Computed values

We ran r2SCAN meta-GGA on a (110) thin film of Fe1 Mn4 Ni4 Pt1 (roughly 9 angstroms thick, using the ordered phase's crystallographic axes, outermost manganese atoms replaced by chromium) and found that its electron work function is 4.15 eV.
We ran DFT (PBEsol) on V_P⁰ in tetragonal Eu1 Fe2 P2 in I4/mmm (periodic cell with 25 atoms) and found that its mean radial shift ⟨Δr⟩ of the defect's first neighbours (negative if inward) is -0.063 Å and its maximum displacement of a host atom from its unrelaxed position is 0.079 Å.